At the optPBE-vdW level, a neutral Au-on-La antisite in La2AgAu3Sn4 [P-4m2] (30-atom cell) shows a density of states within about 0.4 eV of the Fermi level of 0.397 states/eV per atom. According to optB86b-vdW, the neutral tantalum vacancy in HfTaFe4 [No. 216] (cell size N_atoms = 24) has a density of states within about 0.4 eV of the Fermi level of 1.007 states/eV per atom, a spin polarisation near the Fermi level of -7.57 % and a largest spin moment on one atom of 1.860 μB. According to mBEEF, the neutral indium vacancy (next to 1 As, 2 In and 3 Sb) in In3AsSb2 [No. 1] (cell size N_atoms = 36) has a density of states within about 0.4 eV of the Fermi level of 0.384 states/eV per atom. At the r²SCAN+SOC level, the neutral aluminum vacancy (site 2 of 3) in Sr2Pt3AgAl4 [No. 115] (cell size N_atoms = 30) shows a density of states within about 0.4 eV of the Fermi level of 0.478 states/eV per atom. At the HSE06 level, Y6Zn3Si2Ge [No. 12] shows a density of states within about 0.4 eV of the Fermi level of 0.386 states/eV per atom and an energy of mixing from Y2ZnSi and Y2ZnGe in the P4/mmm structure of 0.100 meV/atom. According to WC, Au substituting for Ag in Pd3AgZn [C2/m] (1 in 6) has a density of states within about 0.4 eV of the Fermi level of 0.502 states/eV per atom. At the r²SCAN+SOC level, CaYPd6 [No. 123] shows a density of states within about 0.4 eV of the Fermi level of 0.665 states/eV per atom. At the MS-PBEl level, the neutral silicon vacancy in ordered TaSi0.5Ge0.5 [No. 25] (cell size N_atoms = 32) shows a density of states within about 0.4 eV of the Fermi level of 0.484 states/eV per atom. According to r2SCAN, a substitutional zirconium impurity at the scandium site in ScTiCu4Al2 [No. 70] (substituted fraction x = 1/4) has a density of states within about 0.4 eV of the Fermi level of 0.319 states/eV per atom. According to r2SCAN, RuCu4Al5 [No. 8] has a density of states within about 0.4 eV of the Fermi level of 0.305 states/eV per atom. At the optB86b-vdW level, CoAu3Al6 [No. 156] shows a density of states within about 0.4 eV of the Fermi level of 0.253 states/eV per atom. At the HSE12 level, the neutral nitrogen vacancy (site 2 of 5) in Zr5V2C2N5 [No. 1] (cell size N_atoms = 28) (remark: doubtful: the cells may differ in a second way, such as a distortion that only some of them made, so their differences needn't come from the stated change) shows a density of states within about 0.4 eV of the Fermi level of 0.247 states/eV per atom. At the PBEsol level, a substitutional cadmium impurity at the copper site (next to 3 Ag, 3 Co and 6 Cu) in CoAg2Cu [No. 156] (x_Cd = 8.33%) (remark: doubtful: the cells may differ in a second way, such as a distortion that only some of them made, so their differences needn't come from the stated change) shows a density of states within about 0.4 eV of the Fermi level of 0.610 states/eV per atom, a spin polarisation near the Fermi level of -46.79 % and a net spin moment of the cell of 20.75 μB. At the r²SCAN+rVV10+SOC level, As substituting for Si in La2Ni2GeSi [P4mm] (1 in 4) shows a density of states within about 0.4 eV of the Fermi level of 0.723 states/eV per atom. At the PBEsol level, a neutral Si-on-Hf antisite in Hf2Mo3Si [P63/mmc] (36-atom cell) shows a density of states within about 0.4 eV of the Fermi level of 0.679 states/eV per atom. At the r2SCAN level, a substitutional nickel impurity at the platinum site in CaLaPt4 [No. 216] (substituted fraction x = 1/16) shows a density of states within about 0.4 eV of the Fermi level of 0.577 states/eV per atom.